Ag₃SeI in P2₁ | r2SCAN+rVV10 | formation energy -0.16 eV per atom
wurtzite ZnO, (v_Zn + N_O) complex | HSE06 hybrid DFT (remark: N_O–v_Zn can rearrange into a lower defect) | net spin moment (charge +1) 2 μB | net spin moment (charge -2) 1 μB
AgInTeSe in Cc, Pm_Ag center | r2SCAN+rVV10 with HSE06 band edges (remark: further charges may be stable; 4f levels left out) | transition level above valence band (+2/0) 0.88 eV | transition level below conduction band (+2/0) 0.04 eV
TiSn₃O₈ in Immm, self-localized hole | r2SCAN meta-GGA | trapping energy 0.26 eV | level above valence band 1.34 eV | distortion energy 1.08 eV | hopping barrier 0.26 eV